With r2SCAN+rVV10, we obtain for the reaction Si-Si + CH3OH → Si-OCH3 + H-Si of one molecule with one Si-Si bond in a-Si:H with 10 at.% H (H12Si108 model) (at one 2.45 Å bond picked for a low transition state, with the attacked Si bonded to 1 H and 3 Si, and the leaving Si to 4 Si at angles of 109°, 119° and 122° to the bond) (remark: a learned potential made the glass; some cells of the glass have a lower form; includes a settling of the glass itself) a zero-point correction to the reaction energy (from the free gas and the empty glass) of -0.03 eV.
Calculations on the etch step (*Si)GeCl3 + H(g) → *Si• + GeHCl3(g) (H• breaking the last Ge-Si back bond, from the Ge side; once the site has reacted with 2 Cl2) on Si0.5Ge0.5(100)-(2×1) with one Cl per dimer atom (site with one Ge atom initially bonded to three Cl (2.17, 2.17, 2.17 Å) and one Si (2.52 Å), 1.22 nm² surface cell) with r2SCAN+rVV10 (remark: includes the strain of a crowded layer; one random arrangement of the alloy; other bonds change too) yield a zero-point correction to the reaction energy (from the separated reactants to the separated products) of 0.21 eV.
With r2SCAN+rVV10, we obtain for the reaction La-O + HCl → La-Cl + H-O of one molecule with one La-O bond in LaAlO3 with an amorphous structure (low-product bond of 2.6 Å, the attacked La in 7-fold O coordination, the leaving O in 4-fold La coordination at 97°, 113° and 126° to the bond) (remark: a learned potential made the glass; other bonds change too; the molecule falls apart with no barrier) a zero-point correction to the reaction energy (from the free gas and the empty glass) of 0.16 eV.
Calculations on the etch step *HfBr + HBr(g) → *HfBr-Br + H (on 1 O) (HBr splitting its H-Br bond; once the site has reacted with 1 HBr) on bare amorphous HfO2 (1.19 nm² cell) with r2SCAN+rVV10 (remark: one patch of a glass that a learned potential made; the product is barely a minimum) yield a zero-point correction to the reaction energy (from the separated reactants to the product) of 0.09 eV.